First-principles data

HSE predicts that VGeO₄ (space group I4₁md, no. 109) has a calculated band gap E_g of 2.74 eV.
HSE06+D3 gives InSbS (space group C2/m) a calculated band gap E_g of 1.53 eV.
HISS+SOC predicts that the (11-20) face of ordered In₀.₅Ga₀.₅P₀.₂₅Sb₀.₇₅ (space group P3m1, no. 156) (4.3 Å film) has a calculated band gap E_g of 2.11 eV.
HSE predicts that a (001) film of SrIrIn2 (about 8 Å thick, with Ga for the outermost In) has a calculated band gap E_g of 0.00 eV.
GGA-PBEsol gives Al5As4Sb (space group C2/m) a calculated band gap E_g of 0.00 eV.
HSEsol gives a (001) film of NbRhPt3 (about 8 Å thick ({110} on the underlying tetragonal axes)) a calculated band gap E_g of 0.00 eV.
HSE gives La₄Ag₃Cu (space group P4/mmm, no. 123) a calculated band gap E_g of 0.00 eV.
TM predicts that the (010) surface of InGaAlSb3 (space group Amm2) (8.7 Å film) has a calculated band gap E_g of 0.00 eV.
OFR2 predicts that MnSnNi6 (space group Fm-3m) has a calculated band gap E_g of 0.00 eV.
rev-vdW-DF2 gives SnGeSe3 (space group P21/c) a calculated band gap E_g of 0.69 eV.
HSE predicts that a slab cut parallel to the (100) plane of Au₅Cu (about 10 Å thick) has a calculated band gap E_g of 0.00 eV.
r2SCAN+SOC gives the (101) face of HfZr₄Zn (space group P4/mmm, no. 123) (12.2 Å film) a calculated band gap E_g of 0.00 eV.
As measured, bulk Mg3V2O8 (Cmce) has an optical gap of 3.85 eV (fundamental absorption boundary, optical absorption). r²SCAN gives the (0001) surface of Mg3V2O8 (space group R-3m) (4.6 Å film) a calculated band gap E_g of 0.64 eV.
HSE predicts that Al₆AsN₅ (space group P31m, no. 157) has a calculated band gap E_g of 3.97 eV.
HSE gives the (001) face of MnCoGe (space group Pnma, no. 62) (14.0 Å film) a calculated band gap E_g of 0.00 eV.
HSE gives the (10-10) surface of SrCa2MgAu4 (space group R-3m) (7.2 Å film) a calculated band gap E_g of 0.00 eV.